Calculated properties

RuMnBa₄O₈ (Cmmm, No. 65) by DFT-HSE06 => optical permittivity ε_opt 4.85, optical refractive index 2.20, optical anisotropy Δn 0.029, reflectance in the transparent region below the gap 0.141, high-frequency polarizability α_∞ 29.0 Å³ per formula unit